DFT results

AgZnF3 (Pm-3m), (210) surface | r2SCAN+rVV10 | electron affinity (semilocal DFT) 5.00 eV | ionization energy (IE) calculated with a semilocal XC functional 6.94 eV
tetragonal AlCuSe4Si (I-4), (100) surface | r2SCAN+rVV10 | electron affinity (semilocal DFT) 3.90 eV | ionization energy (IE) calculated with a semilocal XC functional 6.23 eV
orthorhombic potassium lithium bismuth antimonide K4Li2BiSb (Pmma), (010) surface | r2SCAN+rVV10 | electron affinity (semilocal DFT) 1.40 eV | ionization energy (IE) calculated with a semilocal XC functional 2.63 eV
tetragonal mercury indium selenide HgIn2Se4 (I-4), (100) surface | r2SCAN+rVV10 | electron affinity (semilocal DFT) 5.29 eV | ionization energy (IE) calculated with a semilocal XC functional 6.31 eV
tetragonal copper mercury iodide Cu2HgI4 (P-42m), (110) surface | r2SCAN+rVV10 | electron affinity (semilocal DFT) 4.64 eV | ionization energy (IE) calculated with a semilocal XC functional 5.38 eV
orthorhombic NO4Y (Pcca), (010) surface | r2SCAN+rVV10 | electron affinity (semilocal DFT) 5.00 eV | ionization energy (IE) calculated with a semilocal XC functional 8.30 eV
monoclinic P2PtS6 (C2), (001) surface | r2SCAN+rVV10 | electron affinity (semilocal DFT) 5.12 eV | ionization energy (IE) calculated with a semilocal XC functional 6.33 eV
trigonal scandium tungsten rhenium oxide ScWReO8 (P3m1), (11-20) surface | r2SCAN+rVV10 | electron affinity (semilocal DFT) 4.58 eV | ionization energy (IE) calculated with a semilocal XC functional 8.12 eV
CuAlSiTe4 (I-4), (110) surface | r2SCAN+rVV10 | electron affinity (semilocal DFT) 4.35 eV | ionization energy (IE) calculated with a semilocal XC functional 5.46 eV
monoclinic O6Si2Sn (C2/c), (110) surface | r2SCAN+rVV10 | electron affinity (semilocal DFT) 3.62 eV | ionization energy (IE) calculated with a semilocal XC functional 7.76 eV
defect chalcopyrite HgGa2Se4 (I-4), (100) surface | r2SCAN+rVV10 | electron affinity (semilocal DFT) 4.90 eV | ionization energy (IE) calculated with a semilocal XC functional 6.38 eV
wurtzite TeZn (P63mc), (10-10) surface | r2SCAN+rVV10 | electron affinity (semilocal DFT) 3.34 eV | ionization energy (IE) calculated with a semilocal XC functional 5.32 eV [measured: TeZn (cubic): ionisation energy 5.76 eV (298 K, photoelectric threshold); TeZn (cubic, F-43m): electron affinity 3.5 eV]
AlSb (F-43m), (110) surface | r2SCAN+rVV10 | electron affinity (semilocal DFT) 3.63 eV | ionization energy (IE) calculated with a semilocal XC functional 5.02 eV [measured: electron affinity 3.65 eV (single crystal, (110) face, photoelectric threshold minus gap), ionisation energy 5.22 eV (single crystal, (110) face, 2e+17 carriers per cm³, 300 K, p-type, photoemission threshold)]
Zn2P2SeS5 (P-1), (001) surface | r2SCAN+rVV10 | electron affinity (semilocal DFT) 3.66 eV | ionization energy (IE) calculated with a semilocal XC functional 6.09 eV
tetragonal BiIO, (001) surface | r2SCAN+rVV10 | electron affinity (semilocal DFT) 4.72 eV | ionization energy (IE) calculated with a semilocal XC functional 6.61 eV
orthorhombic magnesium tin oxide MgSn2O5 (Cmcm), (110) surface | r2SCAN+rVV10 | electron affinity (semilocal DFT) 4.46 eV | ionization energy (IE) calculated with a semilocal XC functional 7.08 eV
Pb2(BO3)Br (P321), (0001) surface | r2SCAN+rVV10 | electron affinity (semilocal DFT) 3.04 eV | ionization energy (IE) calculated with a semilocal XC functional 6.67 eV
monoclinic CdO4Sb2 (P21/m), (100) surface | r2SCAN+rVV10 | electron affinity (semilocal DFT) 2.41 eV | ionization energy (IE) calculated with a semilocal XC functional 5.08 eV
rhombohedral perovskite HgO3Ti (R-3c), (01-15) surface | r2SCAN+rVV10 | electron affinity (semilocal DFT) 4.44 eV | ionization energy (IE) calculated with a semilocal XC functional 6.26 eV
monoclinic lead copper oxide PbCu2O2 (C2/c), (021) surface | r2SCAN+rVV10 | electron affinity (semilocal DFT) 3.59 eV | ionization energy (IE) calculated with a semilocal XC functional 4.35 eV
tetragonal ILaO (P4/nmm), (001) surface | r2SCAN+rVV10 | electron affinity (semilocal DFT) 2.97 eV | ionization energy (IE) calculated with a semilocal XC functional 6.58 eV
K2ZnGeS4 (I-4), (100) surface | r2SCAN+rVV10 | electron affinity (semilocal DFT) 3.05 eV | ionization energy (IE) calculated with a semilocal XC functional 6.04 eV
MgGeTeO6 (P-31c), (0001) surface | r2SCAN+rVV10 | electron affinity (semilocal DFT) 3.61 eV | ionization energy (IE) calculated with a semilocal XC functional 7.16 eV
2H-AgCoO2, (10-10) surface | r2SCAN+rVV10 | electron affinity (semilocal DFT) 4.33 eV | ionization energy (IE) calculated with a semilocal XC functional 5.42 eV